Computed values

According to DFT-r2SCAN, Ni3CdZn2 (P4/mmm, No. 123) has an E_form of -0.1 eV per atom.
At the DFT-r2SCAN level, CaPt3O4 (Pm-3n, No. 223) shows an E_form of -1.2 eV per atom.
At the r²SCAN+rVV10 level, PbInI5 (P4/n) shows an E_form of -0.6 eV per atom.
According to r²SCAN+rVV10, LiInTe2 (P-4m2) has an E_form of -0.7 eV per atom.